Simulation summary

VWO5 (P1, no. 1) by GGA-PBEsol => volume 12.6 Å³ per atom